Simulation summary

Task: estimate the rev-vdW-DF2 result for NbCp adsorbed on Si-terminated NbSi2(10-12) precovered with 15.6 Si per nm² (simulation cell of 1.53 nm² in the surface plane) (remark: this method missed its lab check on clean surfaces; the layer is metastable).
Answer: formation energy (against Nb(s), CH4(g) and H2(g)) 3.47 eV and change in adsorption energy from the clean surface (positive if weaker) 0.20 eV

Task: estimate the r2SCAN ΔSCF on HSE06 geometries result for an O atom (bonded to 2 Si at 1.61 to 1.62 Å with an angle of 163°; 2.7 Å from the defect's centre; 0.6 Å into the amorphous Si4O5N2 from the interface) at a regular Si-Si bond with added O (charge 0; 0.9 Å into the Si from the interface) in a stack of Si(001)–Si4O5N2 interface (remark: atoms' shifts narrowly missed their lab check; one small model of the interface).
Answer: core-level O 1s binding-energy shift (relative to the same atom without the defect) 0.04 eV

Q: What does PBEsol on HSE06 geometries give for Si-site Tc (TcSi) in alpha-quartz SiO2 (charge 0, spin 1/2, about C2 symmetry, nucleus: O with 1 Si at 1.62 Å and 1 Tc at 1.86 Å, 1.86 Å from the atom with the most spin, mean of 2 alike) (remark: the ground state is unsure)?
A: The isotropic ¹⁷O hyperfine coupling a is -3.22 MHz, the axial ¹⁷O hyperfine coupling b (A∥ = a + 2b) is -10.9 MHz, the quadrupole coupling eQVzz/h of ¹⁷O is -4.81 MHz and the net spin on the atom (in its Voronoi cell) is 0.066 electrons.

Q: What does LAK on r2SCAN geometries give for an O atom (bonded to 3 In and 1 Ga; 3.30 Å from the defect) at an O vacancy holding two H (charge +2; as one H on metal and a hydroxyl; the missing O was bonded to 3 In and 1 Ga; nearest metals In at 2.1 Å, Ga at 2.2 Å, In at 2.2 Å, In at 2.5 Å and In at 3.4 Å) in In-Ga-O in the amorphous phase (In:Ga at. ratio 3:1) (remark: such values missed their lab check; a learned potential made the glass)?
A: The quadrupole coupling C_Q of ¹⁷O is -3.05 MHz.

Task: estimate the RPBE ΔSCF on r2SCAN+rVV10 geometries result for an O atom (in CO; bonded to C; O-C 1.21 Å) of the adsorbed product of the step Co(C5H5)(CO)* → Co(C5H5)* + CO* (earlier: CoCp(CO)2 dissociates at its bond to CO) on bare Al(111) (coverage 0.91 per nm²) (remark: not checked against measurements; the product may have lower forms).
Answer: core-level O 1s binding-energy shift (relative to O bonded to C in gaseous CoCp(CO)2, after adding the adsorbate-free surface's work function) -4.70 eV

Task: estimate the RPBE result for Ru substituting for Al at the coincidence interface of Al-terminated θ-CuAl2(001) with Ti(0001) (area per solute 1.08 nm², surface cell ratio 3:15, relative rotation 15°, residual Ti strain 0.1% / -3.6%) (remark: the same calculation in r2SCAN missed its lab check; an idealized interface, with no sites tried inside the Ti; the partner has distorted; the interface was relaxed in a higher electronic state; the conductor would break within itself first; the fracture surfaces are metastable).
Answer: Rice-Wang change in the work of separation per solute atom (negative if embrittling) (solute on the Ti fracture surface) 0.83 eV

Task: estimate the DFT (PBEsol) result for polar orthorhombic (Pca21) ZrO2 with La on 6.25% of the cation sites and Ta on 6.25% of the cation sites ((001) film at +2% biaxial strain, one quasi-random Zr28La2Ta2O64 cell, uniform polarization reversal through the tetragonal structure) (remark: not checked against measurements; probably an upper bound; the tetragonal structure is distorted).
Answer: switching barrier 14.9 meV per formula unit

Q: What does PBEsol + Kubo-Greenwood give for randomly placed N atoms on Ni sites in Ni2Al3 (space group P-3m1) (6.0 per 100 lattice sites, or 15% of the Ni sites, atoms at rest, averaged over directions) (remark: many defects may have changed form on relaxing)?
A: The residual resistivity is 117 μΩ cm and the residual resistivity per defect concentration is 20 μΩ cm per % of sites.

Q: What does RPBE//rev-vdW-DF2 give for the reaction HCOOH* → CHOH* + O* on Ru(0001) precovered with 11.8 F per nm² (1.02 nm² cell)?
A: The activation barrier from the adsorbed reactant is 2.29 eV, the reverse activation barrier from the separately adsorbed products is 0.48 eV, the energy of the transition state relative to the gas-phase reactant is 1.80 eV and the energy of the transition state less that on the clean surface, both relative to the gas is 1.08 eV.

Q: What does DD-RSH-CAM give for Ge-site Ru (RuGe) in argutite (GeO2) (remark: less sure for a partly filled d or f shell; a charge may not be stable; the host's gap may be too wide)?
A: The transition level above valence band (+2/+1) is 0.30 eV and the transition level below conduction band (+2/+1) is 4.89 eV.

Task: estimate the ωB97X-D3(BJ) result for the transition state for the gas-phase ligand-exchange reaction Co(CH2CHCH2)(CO)3 + SiH(CH3)3 → CoH(CO)3 + Si(CH2CHCH2)(CH3)3 (on the singlet surface).
Answer: Co-C distance (breaking bond) 2.18 Å, Co-C Mayer bond order (breaking bond) 0.45, Si-H distance (breaking bond) 2.90 Å, Si-H Mayer bond order (breaking bond) 0.00, Co-H distance (forming bond) 1.47 Å and Co-H Mayer bond order (forming bond) 0.75

Q: What does DD-PBE0 on HSE06 geometries give for Al-site Au (AuAl) in wurtzite AlN (charge -1, spin 1/2, about C3v symmetry, nucleus: Au with 4 N at 2.15 to 2.20 Å, part of the defect and with the most spin)?
A: The net spin on the atom (in its Voronoi cell) is 0.396 electrons.

Task: estimate the collision-limit rate theory on ωB97M-V//ωB97X-D3(BJ) result for the gas-phase ligand exchange TiH2Cl2 + SiH4 → TiH3Cl + SiH3Cl (remark: not checked against measurements; no saddle was found, and the real rate may be far lower; the pair may lose H2 instead; one step's saddle wasn't found in DFT).
Answer: log10 of an upper bound on the rate constant in cm³ molecule⁻¹ s⁻¹ (100 °C, high-pressure limit) -25.1, log10 of an upper bound on the rate constant in cm³ molecule⁻¹ s⁻¹ (200 °C, high-pressure limit) -21.6, log10 of an upper bound on the rate constant in cm³ molecule⁻¹ s⁻¹ (300 °C, high-pressure limit) -19.3 and log10 of an upper bound on the rate constant in cm³ molecule⁻¹ s⁻¹ (400 °C, high-pressure limit) -17.7

Task: estimate the PW6B95-D3(BJ)//ωB97X-D3(BJ) result for the gas-phase proton-transfer reaction SiH2I2 + CH3CH2OH → SiHI2OCH2CH3 + H2 (remark: the same calculation in ωB97M-V missed its lab check on activation energies).
Answer: activation enthalpy at 298 K (from separated reactants, singlet path) 104.6 kJ/mol

Task: estimate the r2SCAN with a full core hole result for a hydroxyl's O at interstitial H (charge +1) in In-Zn-O in the amorphous phase (In:Zn at. ratio 1:1) (remark: such values missed their lab check; a learned potential made the glass; some sites aren't minima in HSE06; some sites include a lasting rearrangement of the glass).
Answer: shift of the centroid of the O K-edge absorption (relative to the same atom without the defect, mean over the 6 sites where it's bonded to 1 In and 2 Zn) 0.97 eV and shift of the centroid of the O K-edge absorption (relative to the same atom without the defect, mean over the 4 sites where it's bonded to 3 Zn) 0.90 eV

Task: estimate the BEEF-vdW on rev-vdW-DF2 geometries result for an ordered monolayer of the carboxylic acid C11H5F17O2 (R-COOH → RCOO* + ½ H2, R = 1H,1H,2H,2H-perfluorodecyl) on bare CoSi2(111), ending in a Si-Co-Si trilayer (surface density 2.73 molecules per nm², 1 in each cell) (remark: not checked against measurements).
Answer: reaction energy per molecule (from the uncoated surface and the gas, negative if favourable) -1.47 eV and work function of the uncoated surface 5.36 eV

Q: What does PBEsol on HSE06 geometries give for an O–Si defect pair (ON–SiN) in β-Si3N4 (space group P6_3/m) (charge -1, spin 1/2, on the N site with 3 Si at a mean 1.74 Å and the N site with 3 Si at a mean 1.74 Å, about C1 symmetry, nucleus: Si with 3 N at 1.74 to 1.78 Å and 1 Si at 2.19 Å, 4.72 Å from the atom with the most spin)?
A: The net spin on the atom (in its Voronoi cell) is 0.119 electrons.

Q: What does PBE0-D3(BJ)/SMD//B3LYP-D4 with no outer waters give for the aqueous equilibrium [Au(C3H4N2)(H2O)3]³⁺ + C3H4N2 ⇌ [Au(C3H4N2)2(H2O)2]³⁺ + H2O (ligand, in any protonation state: pyrazole) (remark: the same calculation in ωB97M-V/SMD missed its lab check; the method's mean absolute error on like measurements is 10.0 log units)?
A: The log10 of the binding constant at 25 °C is 15.5.

Task: estimate the harmonic transition-state theory on RPBE//rev-vdW-DF2 result for the dissociation of adsorbed MoO2F2 into adsorbed MoO2F and F on F-precovered Mo(110) (10.7 F atoms per nm²) (simulation cell of 1.12 nm² in the surface plane) (remark: the layer rearranges into a higher form than its reference, and a lower one may exist; the layer has a lower arrangement that the search missed; the saddle has no imaginary mode on a rigid slab; an earlier saddle may be higher; may be too fast, as any rise to the separated fragments isn't counted).
Answer: log10 of the forward rate constant in s⁻¹ (200 °C) 9.8, log10 of the forward rate constant in s⁻¹ (300 °C) 10.3 and log10 of the forward rate constant in s⁻¹ (400 °C) 10.6

Q: What does ωB97X-D3(BJ) give for the gas-phase protolysis MoOCl3 + (CH3)2NNH2 → MoO(CH3N(CH3)NH)Cl2 + HCl?
A: The Mo-N distance (new bond in the first product) is 2.00 Å, the Mo-N Mayer bond order (new bond in the first product) is 1.42, the Hirshfeld charge on the Mo in the first product is 0.70 e, the H-Cl distance (new bond in the second product) is 1.28 Å and the H-Cl Mayer bond order (new bond in the second product) is 0.99.

Task: estimate the r2SCAN+rVV10 with HSE06 band edges result for Bi-site Co (CoBi) in monoclinic BiSbTe3 (space group P2/m) (chemically ordered alloy, elemental reservoirs (Δμ_i = 0 for all species)) (remark: an unsure finite-size correction; not checked against measurements).
Answer: formation energy with Fermi level in mid gap 1.08 eV and most stable charge with Fermi level in mid gap -1 e

Task: estimate the LAK on r2SCAN geometries result for an O atom (bonded to 2 In and 1 Ga; 2.60 Å from the defect) at an O vacancy with one H 3.3 Å away (charge -1; as H on metal; the missing O was bonded to 3 In and 1 Zn; the metals nearest to the vacant site are In at 1.7 Å, In at 2.1 Å, In at 2.5 Å, In at 2.7 Å and Zn at 3.7 Å) in amorphous oxide with a metal composition of In:Ga:Zn = 3:1:2 (remark: such values missed their lab check; a learned potential made the glass; it may ionize in a larger cell; metals trap two of the electrons, and in HSE06 such forms are almost never as stable as charge +1).
Answer: quadrupole coupling C_Q of ¹⁷O 4.79 MHz

Q: What does HSE06 on r2SCAN geometries give for cubic BAs (space group F-43m) (stretched along [111] with all other stress components relaxed to a constant 8 GPa hydrostatic pressure, stress and strain in excess of their hydrostatic values) (remark: not checked against measurements)?
A: The ideal tensile strength (estimated at r2SCAN's peak strain) is 40.2 GPa.

Q: What does DFT (r2SCAN) give for the 11 O atoms (those within 4 Å of the defect) at an O vacancy holding one H (charge +1; as H on metal; the missing O was bonded to 2 In and 2 Zn; nearest metals Zn at 2.0 Å, In at 2.1 Å, In at 2.1 Å, Ga at 3.7 Å and Ga at 3.7 Å) in amorphous oxide with a metal composition of In:Ga:Zn = 5:1:6 (remark: not checked against measurements; a learned potential made the glass; includes a lasting rearrangement of the glass; without the cell's charged background, about 0.2 eV higher per unit of positive charge)?
A: The mean initial-state O 1s binding-energy shift (relative to the same atoms without the defect) is -0.01 eV.

Q: What does hybrid DFT (HSE06) give for a threefold-coordinated Ge atom with one dangling bond and three Ge neighbours, near the interface between HfO2 and Ge(001) (0.7 Å into the Ge from interface 2, the lower (001) face of Ge against HfO2, total charge 0, reaction: Ge-H + HF → Ge-F + H2) (remark: one path at one site in one model; an end point may not be fully relaxed; more than one step, with one saddle converged; the path dips below its start; HSE06 and r2SCAN have different tops; not checked against measurements)?
A: The forward barrier is 1.00 eV.

Q: What does hybrid DFT (HSE06) give for F-site C (CF) in fluorite CaF2?
A: The highest stable charge is 5 e and the lowest stable charge is -2 e.

Q: What does rev-vdW-DF2 give for the reaction Pt(CH3)3(Cp)* + O* → Pt(CH3)3* + cyclo[CH(O)CHCHCHCH]* on Pt(111) (remark: this method puts whole depositions too far uphill)?
A: The reaction energy (each species adsorbed separately) is -2.23 eV.

Task: estimate the DD-PBE0 on HSE06 geometries result for a C–Zn defect pair (CO–ZnAl) in alpha-Al2O3 (space group R-3c) (charge 0, spin 1/2, about C1 symmetry, nucleus: Zn with 4 O at 1.93 to 2.11 Å, part of the defect, 2.46 Å from the atom with the most spin) (remark: this charge is never the stable one).
Answer: quadrupole coupling eQVzz/h of ⁶⁷Zn 19.5 MHz and net spin on the atom (in its Voronoi cell) 0.032 electrons

Q: What does PBEsol ΔSCF on r2SCAN+rVV10 geometries give for a surface Co atom (bonded to 9 Co, and to 2 C of the adsorbate; 0.2 Å above the adsorbate-free surface's top heavy atom) beside the adsorbed product of the step ZnEt2 → ZnEt* + Et* on adsorbate-free Co(0001) (θ = 1.19 nm⁻²) (remark: its lab check passed, but had no case like this; its calibration, in a metal, may not carry over; the product may have lower forms; about the mean of a spin-split line)?
A: The core-level Co 2p3/2 binding energy (from the Fermi level, calibrated to one measured line) is 778.23 eV.

Task: estimate the DFT (PBEsol) result for Ruddlesden-Popper Sr5Ti4O13 with 1 K for Sr and 1 Ta for Ti in 2 formula units (lowest arrangement found, stress-free, space group C2) (remark: not checked against measurements).
Answer: lowest zone-center optical phonon (44-atom cell, no LO-TO splitting) 44 cm-1 and highest zone-center optical phonon (44-atom cell, no LO-TO splitting) 845 cm-1

Q: What does optB86b-vdW on r2SCAN geometries give for vacancy-mediated Ga diffusion in cubic TiC (space group Fm-3m) (occupying the C lattice site, associated with a missing C atom) (remark: the same calculation in r2SCAN missed its lab check)?
A: The activation energy of diffusion at a fixed vacancy concentration is 2.64 eV.

Task: estimate the HISS result for an Al–vacancy defect pair (AlGa–VGa) in wurtzite GaN (space group P6_3mc) (spin magnetic moments of 3 and 2 μB in charge states 0 and -1, respectively) (remark: the spin is unsure; such values missed their lab check).
Answer: relaxation energy (charge 0, from the geometry of charge -1) 0.69 eV, Huang Rhys factor (charge 0, from the geometry of charge -1) 16, effective phonon energy (charge 0, along the 0/-1 configuration coordinate) 37 meV, relaxation energy (charge -1, from the geometry of charge 0) 0.72 eV, Huang Rhys factor (charge -1, from the geometry of charge 0) 16 and effective phonon energy (charge -1, along the 0/-1 configuration coordinate) 39 meV